When a (10-10)-oriented surface of PbAl<sub>2</sub>ZrO<sub>6</sub> [P-3m1, #164] (t<sub>film</sub> = 11.9 Å) is calculated with DFT-HSE06, the mean distance to the nearest neighbour is 1.867 Å, the distance between the film's outermost nuclei is 10.99 Å and the shortest distance between two atoms is 1.667 Å.